{"formula": "In2S5", "sg": "C2/m", "xc": "r2SCAN+rVV10", "incompressibility [GPa]": 23}